crystal & symmetry & theory & V/N [Å^3/atom] \\
\hline
CsNiCrBr6 & F-43m, #216 & GGA-PBE & 30.6 \\
Re4P & P63/mmc, #194 & GGA-PBE & 14.4 \\